Simulation summary

[PBEsol] Ta₂MoSi₂C₅ [P3m1, trigonal], Ga_Si center (site 1 of 2), 1 out of 8: substitution energy E_sub = 0.78 eV